Computed values

At the rev-vdW-DF2 level, the band of the rock of OH2 bonded to La (mixed with the wag of OH2 bonded to La; one mode per cell) at the reacting site before the step La-O-H* + HfCl4 → La-O-HfCl3* + HCl (earlier: LaCp3 binds at O-H and loses Cp as CpH, then H2O replaces the grafted group's Cp with OH, releasing CpH (twice)) on hydroxylated (101) face of α-cristobalite SiO2 with 4.9 OH nm⁻² present as single silanols (cell area 1.6 nm²) (remark: such values missed their lab check in r2SCAN+rVV10; other bonds also changed, which the equation doesn't show; less sure, as it couples to atoms that were held) shows a harmonic frequency ω of 585 cm^-1. At the DD-r2SCAN level, Mn substituting for B in zinc-blende boron nitride (total spin moment of 2 μB in the +2 charge state and 1 μB in the +1 charge state) (remark: such barriers missed their lab check, and real ones can be far lower) shows a classical barrier for hole capture at charge state +1 (configuration-coordinate diagram) of 0.15 eV and a Marcus activation energy for hole capture by the defect in charge state +1 of 0.12 eV. According to DD-r2SCAN, a complex of a Ca vacancy defect and interstitial F in calcium difluoride [Fm-3m, cubic] (energetically preferred configuration in each charge state) (remark: the supercell may bias an open shell's anisotropy; not checked against measurements) has a lower bound over defect orientations of the formation energy change per unit tensile biaxial strain in the (001) plane, defect charge 0 of -130 meV/%, a maximum dE_f/dε over defect orientations for biaxial tensile strain in the (001) plane, charge state 0 of -75 meV/%, a rate of change of the formation energy with uniaxial-stress tensile strain along [110], q = 0, lowest value over orientations of -53 meV/% and a dE_f/dε for uniaxial stress ∥ [110] (ε > 0 in tension, q = 0, max. over orientations) of 1 meV/%. According to rev-vdW-DF2, an ordered monolayer of the alcohol C18H38O (R-OH → RO* + H*, R = octadecyl, H* on a surface anion) on bare tetragonal SrTiO3(001), SrO-ended (remark: not checked against measurements; a small difference, which magnifies errors) has a differential reaction energy per molecule from 3.30 to 4.95 molecules/nm² (negative = favorable) of -2.6 eV. According to r2SCAN, metallic rhodium [Fm-3m, cubic] (tensile loading in the [221] direction, uniaxial stress state) (remark: past the first instability in r2SCAN) has a ΔV/V0 at 8.8% tensile strain of 4.3 %, a ΔV/V0 at 10% tensile strain of 4.7 %, a ΔV/V0 at 11.2% tensile strain of 5.0 % and a ΔV/V0 at 12.5% tensile strain of 5.0 %. According to PBEsol on r2SCAN geometries, Sn substituting for C in tungsten hemicarbide [P-31m, trigonal] (lowest-energy inequivalent site) (remark: not checked against measurements) has a solution energy of Sn relative to bulk Sn and diamond of 7.49 eV. According to DD-PBE0 on r2SCAN geometries, an extra Ti atom in FSG dielectric (SiOF) (7% F) (charge state +3, EF at midgap, averaged over the lowest-energy site of each cell) (remark: not checked against measurements; the glass is a bond-switching model) has a solution energy referenced to the isolated Ti atom of -1.59 eV. At the HSE06 on r2SCAN+rVV10 geometries level, zinc and titanium co-doped zinc blende Al0.67Sc0.33N, 8.33 at.% Zn and 8.33 at.% Ti on the cation sublattice (zero pressure, one Al24Sc16Ti4Zn4N48 SQS) (remark: not checked against measurements) shows an energy difference from the wurtzite phase, E − E_wurtzite of 107.0 meV per formula unit. At the PBEsol level, polar orthorhombic (Pca21) ZrO2 with Sn on 6.25% of the cation sites ((001) film at +2% biaxial strain, one quasi-random Zr30Sn2O64 cell, uniform polarization reversal with the polar and spacer layers swapping roles) (remark: not checked against measurements) shows an energy barrier for polarization reversal of 10.8 meV per formula unit, a total energy change on polarization reversal with the dopant configuration frozen of 0.0 meV per formula unit and a half of the polarisation reversal 2P_s along the c-axis of 42.6 μC/cm2. According to HSE06, Ru substituting for Mg in ZnMgO2 [Pmc21, orthorhombic] (atomically ordered alloy) (remark: a charge may not be stable) has a most positive stable charge state of 3 e. According to CCSD(T)//ωB97X-D3(BJ), the gas-phase dissociative ionization e⁻ + LaCl3(NCMe) → LaCl2(NCMe)⁺ + Cl + 2 e⁻ (NCMe: acetonitrile) (remark: not checked against measurements) has a thermochemical threshold at 0 K of 10.43 eV. According to RPBE, Mn/Ru(10-10) (single adatom) (remark: the same calculation in r2SCAN+rVV10 missed its lab check on barriers; the slab's magnetism may be an artefact) has a lowest-barrier direction's hop activation energy of 0.112 eV and an adatom migration barrier for hopping in the second most favourable direction of 0.816 eV.